Computed values

compound; space group; case; theory; remark; result
aqueous-phase reaction of F⁻ with SiF3-SiH2OH (Si cluster model) that breaks the Si-Si bond; -; 3 extra explicit H2O, [etchant] = 1 M, associative alternative to the lowest pathway found; ωB97M-V/SMD//B3LYP-D4; this method missed its lab check; Gibbs energy barrier at 25 °C (largest rise from the reactants or any minimum reached first) 83.7 kJ/mol
α-quartz SiO2; P3221; Ga on Si's site next to Ge on Si's site, charge +1, spin 1, about C1 symmetry, nucleus: Si with 4 O at 1.58 to 1.70 Å, 3.57 Å from the atom with the most spin; HSE06; -; "net spin on the atom (in its Voronoi cell) -0.017 electrons; net s spin on the atom (in its PAW sphere) -0.004 electrons; net p spin on the atom (in its PAW sphere) -0.011 electrons; net d spin on the atom (in its PAW sphere) -0.006 electrons"
gaseous GeCl(NH2)2; -; name: diamidochlorogermanium; binary-encounter-Bethe (BEB) theory on G0W0 levels//ωB97X-D3(BJ); not checked against measurements; electron energy at the peak of the ionization cross section 69 eV
a shorted capacitor of polar (Pca21) Hf0.5Zr0.5O2 (111) between Pt(111) electrodes; -; 6 cation planes thick, ordered alloy, fcc Pt strained to fit the film, abrupt single-domain model, polarization counted from cubic fluorite, with W in place of all the outermost cations and 1 O added for each outermost cation at its top interface, polarized away from the top interface; HSE06 band edges on the r2SCAN+rVV10 line-up; "this method missed its lab check; an electrode reconstructed; sensitive to spin; the film became distorted at an interface"; "electron barrier (interface that the polarization points away from) 2.63 eV; electron barrier (interface that the polarization points toward) 2.78 eV; hole barrier (interface that the polarization points away from) 3.10 eV; hole barrier (interface that the polarization points toward) 2.95 eV"
monoclinic (P21/c) ZrO2 with N on 1.56% of the anion sites and H on 1.56% of the anion sites; -; stress-free, Zr32O62NH cell; HSE06; not checked against measurements; "shortest edge of the pseudocubic cell 5.153 Å; middle edge of the pseudocubic cell 5.194 Å; longest edge of the pseudocubic cell 5.322 Å"
AlSb (aluminum antimonide); -; Br_Sb; HSE06; spin-orbit coupling matters here, and is left out; "transition level above valence band (+2/0) 0.92 eV; transition level below conduction band (+2/0) 0.84 eV"
H3O⁺-assisted cleavage of the Si–N bond by HF in water for the SiF3-NHCH3 cluster model of SiCN; -; associative reaction path, 1 M etchant as a preformed complex, 3 added explicit waters; LC-ωPBE-D3(BJ)/SMD//B3LYP-D4; "this method missed its lab check; the change with temperature is unreliable; ωB97M-V's Si-N barriers are far below those from measured etch rates"; log10 of the Eyring rate per bond in s⁻¹ (80 °C, 1 mol/L of preassociated etchant) 1.2
fluorinated monoclinic ZrO2(001) surface with 7.5 bridging fluorine atoms per square nanometre; -; recoil ejection of O from the surface, O atom 1.75 Å below the topmost atom, with 3 O-Zr bonds to the surface, recoil along the outward surface normal, 1.07 nm² cell, 0 K; r2SCAN molecular dynamics; "not checked against measurements; from the kinematics of one elastic head-on hit from behind, so not a sputtering threshold"; "minimum He ion energy to give the threshold recoil 18.7 eV; minimum Ne ion energy to give the threshold recoil 12.1 eV; minimum Ar ion energy to give the threshold recoil 14.6 eV; minimum Kr ion energy to give the threshold recoil 22.2 eV; minimum Xe ion energy to give the threshold recoil 30.9 eV; minimum electron energy to give the threshold recoil 80.8 keV"
a-InGaO (In:Ga = 1:5); -; O atom (bonded to 1 In and 2 Ga at 1.84 to 2.17 Å), pristine, quenched model 5; LAK on r2SCAN geometries; "such values missed their lab check; a learned potential made the glass"; quadrupole coupling C_Q of ¹⁷O 4.38 MHz
amorphous phase of In-Ga-Zn-O with 2:1:2 cation stoichiometry; -; metal atom (of those within 4 Å) whose 1s level changes most at an O vacancy (charge +2); HSE06 on r2SCAN geometries; "such values missed their lab check; a learned potential made the glass; some sites include a lasting rearrangement of the glass"; "size of the quadrupole coupling C_Q of ⁷¹Ga (mean over 4 sites where that is Ga) 23.6 MHz; size of the quadrupole coupling C_Q of ⁷¹Ga (lowest of 4 sites where that is Ga) 18.6 MHz; size of the quadrupole coupling C_Q of ⁷¹Ga (highest of 4 sites where that is Ga) 36.4 MHz; scatter (1σ) of the size of the quadrupole coupling C_Q of ⁷¹Ga (over 4 sites where that is Ga) 8.6 MHz"
wurtzite AlN; P63mc; B on Al's site next to C on N's site, charge +2, Cs symmetry, local vibrational mode: the 2nd highest of 2; r2SCAN; -; "harmonic wavenumber 995 cm-1; harmonic wavenumber (¹⁰B in place of ¹¹B at the defect's B) 1023 cm-1"
the gas-phase reaction [InMeCl2]2 → 2 InMeCl2; -; -; ωB97M-V//PBE0-D3(BJ); -; "Gibbs energy of reaction at 500 K and 1 bar 36 kJ/mol; Gibbs energy of reaction at 700 K and 1 bar -3 kJ/mol"
amorphous In-Ga oxide (In:Ga = 2:1); -; O atom (bonded to 3 In and 1 Ga at 2.09 to 2.27 Å), defect-free, quenched sample 5; r2SCAN with semicore states; "such values missed their lab check; a learned potential made the glass"; quadrupole coupling C_Q of ¹⁷O 2.53 MHz
the gas-phase ligand exchange TiHCl3 + AlH3 → TiH2Cl2 + AlH2Cl; -; -; PW6B95-D3(BJ)//ωB97X-D3(BJ); not checked against measurements; reaction enthalpy at 298 K 34.3 kJ/mol
CdTe (cadmium telluride); -; Ag_Cd, M_tot = 1 μ_B at q = 0, M_tot = 0 μ_B at q = -1; HISS; such values missed their lab check; "effective phonon energy (charge 0, along the 0/-1 configuration coordinate) 7 meV; relaxation energy (charge -1, from the geometry of charge 0) 0.11 eV; Huang Rhys factor (charge -1, from the geometry of charge 0) 8.9; effective phonon energy (charge -1, along the 0/-1 configuration coordinate) 9 meV; emission width at 0 K (electron capture at charge 0) 0.09 eV"
GaP (F-43m) with Mg on 3.12% of the Ga sites (7.7×10²⁰ cm⁻³); -; periodic array of neutral dopants, at the undoped r2SCAN lattice, no spin-orbit coupling; LAK on r2SCAN geometries; not checked against measurements; "energy of the conduction valley at L relative to the band edge (undoped host) 0.230 eV; change on doping in the energy of the conduction valley at L relative to the band edge -0.007 eV; energy of the conduction valley at Γ relative to the band edge (undoped host) 0.665 eV; change on doping in the energy of the conduction valley at Γ relative to the band edge 0.042 eV"